[HSEsol] GaAl4P4As in Cm, (010) surface, 7.8 Å film: theoretical Eg = 2.0 eV